{"compound": "Sr₄Se₂BrCl₃", "space_group": "Cm, no. 8", "method": "DD-r2SCANH", "calculated Eg [eV]": 5.71}